harmonic transition-state theory on optB88-vdW//rev-vdW-DF2 gives the loss of one F atom from adsorbed IrF6 to the Ir(211) surface, leaving IrF5* and F*, at a silicon precoverage of 3.7 atoms per nm² (A = 1.09 nm²) (remark: the same calculation in rev-vdW-DF2 missed its lab check on clean surfaces' barriers; may be too fast, as any rise to the separated fragments isn't counted; further bonds break past the saddle) a log10 of the reaction probability per collision from the gas (300 °C) of 0.0.
harmonic transition-state theory on rev-vdW-DF2 gives the loss of one H atom from adsorbed CH3CH2OH to the Mo(110) surface, leaving CH3CH2O* and H*, at an iodine precoverage of 5.3 atoms per nm² (A = 1.12 nm²) (remark: this method missed its lab check on clean surfaces' barriers; the layer rearranges into a higher form than its reference, and a lower one may exist; any barrier to entering the layer is left out) a log10 of the reaction probability per collision from the gas (300 °C, if the layer doesn't block it) of -0.4.
harmonic transition-state theory on RPBE//rev-vdW-DF2 gives HCOOH* dissociation to HCOO* and H* on the Ru(0001) surface at a Cp precoverage of 1.9 nm⁻² (A = 1.59 nm²) (remark: any barrier to entering the layer is left out) a log10 of the reaction probability per collision from the gas (300 °C, if the layer doesn't block it) of -4.7.
harmonic transition-state theory on optB88-vdW//rev-vdW-DF2 gives the reaction Ru(CO)4* → Ru(CO)3* + CO* on Ru/Si-terminated CsCl-type RuSi(110) precovered with 10.3 H per nm² (A = 0.97 nm²) (remark: the same calculation in rev-vdW-DF2 missed its lab check on clean surfaces' barriers; the layer rearranges into a higher form than its reference, and a lower one may exist; only an estimate, as no saddle converged; may be too fast, as any rise to the separated fragments isn't counted) a log10 of the reaction probability per collision from the gas (300 °C, if the layer doesn't block it) of 0.0.
harmonic transition-state theory on r²SCAN+rVV10//rev-vdW-DF2 predicts that the reaction N2H4* → 2 NH2* on Rh(111) precovered with 1.9 (MeCp) per nm² (A = 1.57 nm²) (remark: the same calculation in rev-vdW-DF2 missed its lab check on clean surfaces' barriers; any barrier to entering the layer is left out; the slab's lower magnetic state isn't used) has a log10 of the reaction probability per collision from the gas (300 °C, if the layer doesn't block it) of 0.0.
harmonic transition-state theory on rev-vdW-DF2 gives the dissociation of SiHCl3* into SiHCl2* and Cl* on the Si-terminated (112) surface of tetragonal WSi2 precovered with 8.0 Cl atoms/nm² (A = 1.24 nm²) (remark: this method missed its lab check on clean surfaces' barriers; the layer has a lower arrangement that the search missed; the surface itself rearranges; counts from the reactant's rearranged layer; the top may be too high, as its layer is in a higher form than the reactant's; may include a further rebuilding of the surface) a log10 of the reaction probability per collision from the gas (300 °C, if the layer doesn't block it) of -33.1.
harmonic transition-state theory on optB88-vdW//rev-vdW-DF2 predicts that the reaction AlCl2F* → AlCl2* + F* on Al/Ir-terminated IrAl(110) precovered with 11.7 F per nm² (1.02 nm² cell) (remark: the same calculation in rev-vdW-DF2 missed its lab check on clean surfaces' barriers; the layer has a lower arrangement that the search missed; the surface itself rearranges; the layer rearranges into a higher form than its reference, and a lower one may exist; may include a further rebuilding of the surface; any barrier to entering the layer is left out; only an estimate, as no saddle converged; may be too fast, as any rise to the separated fragments isn't counted) has a log10 of the reaction probability per collision from the gas (300 °C, if the layer doesn't block it) of -3.7.
harmonic transition-state theory on rev-vdW-DF2 gives the dissociation of MoF6* into MoF5* and F* on the Si-terminated (112) surface of tetragonal MoSi2 precovered with 7.3 F atoms/nm² (A = 1.24 nm²) (remark: this method missed its lab check on clean surfaces' barriers; the surface itself rearranges; the layer rearranges into a higher form than its reference, and a lower one may exist; may include a further rebuilding of the surface; any barrier to entering the layer is left out; the saddle is mainly another motion than the bond's breaking; may be too fast, as any rise to the separated fragments isn't counted) a log10 of the reaction probability per collision from the gas (300 °C, if the layer doesn't block it) of 0.0.
harmonic transition-state theory on RPBE//rev-vdW-DF2 gives the dissociation of adsorbed SiH3CH3 into adsorbed CH3 and SiH3 on Si-terminated NiSi2(111) with 9.5 preadsorbed Cl atoms per nm² (A = 1.15 nm²) (remark: the barrier may be too high, as the path starts above the reactants' lowest state; the surface itself rearranges; the layer rearranges into a higher form than its reference, and a lower one may exist) a log10 of the reaction probability per collision from the gas (300 °C, if the layer doesn't block it) of -43.1.
harmonic transition-state theory on r²SCAN+rVV10//rev-vdW-DF2 gives the reaction AlI3* → AlI2* + I* on Al/Sc-terminated Al3Sc(111) precovered with 2.5 (MeCp) per nm² (2.03 nm² cell) (remark: the same calculation in rev-vdW-DF2 missed its lab check on clean surfaces' barriers; the surface itself rearranges; may include a further rebuilding of the surface; may be too fast, as any rise to the separated fragments isn't counted) a log10 of the reaction probability per collision from the gas (300 °C, if the layer doesn't block it) of 0.0.
harmonic transition-state theory on r²SCAN+rVV10//rev-vdW-DF2 gives the reaction TiCl4* → TiCl3* + Cl* on Al-terminated Al3Ti(110) precovered with 17.9 Ti per nm² (1.4 nm² cell) (remark: the same calculation in rev-vdW-DF2 missed its lab check on clean surfaces' barriers; the surface itself rearranges; may be too fast, as any rise to the separated fragments isn't counted) a log10 of the reaction probability per collision from the gas (300 °C) of 0.0.
harmonic transition-state theory on RPBE//rev-vdW-DF2 gives SiH3N(CH3)2(ads) → SiH2N(CH3)2(ads) + H(ads) on Si-terminated CoSi2(111), CO-precovered at 3.6 nm⁻² (A = 1.12 nm²) (remark: any barrier to entering the layer is left out; may be too fast, as any rise to the separated fragments isn't counted) a log10 of the reaction probability per collision from the gas (300 °C, if the layer doesn't block it) of -15.1.